DFT results

Formula	System	Theory	Remark	Result
C14 YOs₂	(10-11) top surface, current in that plane and perpendicular to [-12-10], single crystal with fully diffuse surfaces	PBEsol + a Boltzmann size-effect model	not checked against measurements; its bulk resistivity comes from a calculation that missed its lab check; the phonons aren't converged; the lattice has imaginary phonons at 295 K in one or more functionals; the mean free path is too short for Boltzmann transport to be reliable	295 K resistivity of a 5 nm-thick film 65.0 μΩ cm; 295 K resistivity of a 10 nm-thick film 60.2 μΩ cm; 295 K resistivity of a 20 nm-thick film 58.0 μΩ cm
arsenic vacancy (V_As) in the vicinity of the HfO₂/GaAs(110) interface	0.9 Å into the GaAs from interface 1, the upper (110) face of GaAs against HfO2, at a site bonded to 3 Ga + 1 Hf	HSE06	one site in one model; a metastable level; includes a wider rearrangement of the stack; not converged with the cell's size; this method missed its lab check	+1/0 trap level above the GaAs valence band edge 0.83 eV; depth of the (+1/0) level below the GaAs conduction band minimum 0.42 eV; defect level (+1/0) above E_V of a-HfO₂ 4.31 eV; energy from the +1/0 transition level up to the amorphous HfO₂ CBM 1.25 eV; 0/-1 trap level above the GaAs valence band edge 0.51 eV; depth of the (0/-1) level below the GaAs conduction band minimum 0.74 eV